First-principles data

| formula | space group | system | experiment | method | remark | net spin moment [μB per atom] |
|---|---|---|---|---|---|---|
| TaSn2MnO8 | Immm | - | - | HSE06 | - | 0.33 |
| FeSbO4 (ferric antimonate) | I4_1md | (001)-plane biaxial strain: -1.2% | - | r²SCAN | - | 0.00 |
| Al2Ti6C | Fm-3m | - | - | r²SCAN | - | 0.25 |
| Fe2MnSi | Fm-3m | (001)-plane biaxial strain: +3% | unstrained Fe2MnSi (L2_1, Fm-3m): saturation moment per atom = 0.583 μB | LDA | - | 0.75 |
| NiPt7 | Fm-3m | - | - | r²SCAN | - | 0.42 |
| VWSTe3 | P3m1 | FM ordering | - | MGGAC | - | 0.17 |
| AlCu6Ti5 | Immm | (010) plane strained biaxially by +1.6%, remaining dimensions unchanged | - | HSE06 | - | 0.43 |
| Fe2V | I4/mmm | - | - | r²SCAN | doubtful | 1.12 |
| Co4FeRe5 | P4/mmm | - | - | PBEsol | doubtful | 0.03 |
| TaNiF6 | Fm-3m | using the PdTaF6 cell parameters | - | LDA | - | 0.12 |
| MnTe2 (manganese ditelluride) | R-3m | - | - | r2SCAN+rVV10 | - | 1.05 |
| Ni7Fe2Mn5 | P4/mmm | - | - | PBEsol | - | 2.01 |
| Cu3AgCo | R3m | (0001)-plane biaxial strain: -1% | - | r²SCAN | - | 0.36 |
| Sc4FeCo | P4/mmm | - | - | optPBE-vdW | - | 0.11 |
| Ta4Fe3 | P6/mmm | - | - | AM05 | - | 0.60 |
| PtAg3Co3Rh | P-4m2 | - | - | PBEsol | - | 0.84 |